Simulation summary

| crystal | space group | functional | surface energy in the random phase approximation [J m⁻²] |
|---|---|---|---|
| B2 TiOs | Pm-3m | RPA on RPBE's orbitals, for r2SCAN's lowest face | 3.55 |